Computed values

wurtzite AlN (P63mc, hexagonal), vacancy–yttrium complex (VAl–YAl), net spin moment: 2 μB for charge -1, 1 μB for charge -2, metastable defect configuration for charge -2
functional: DD-r²SCAN
offset ΔQ of the potential energy curve minima for charge states -1 and -2: 1.65 amu^½ Å
maximum atomic displacement between charge states -1 and -2: 0.27 angstrom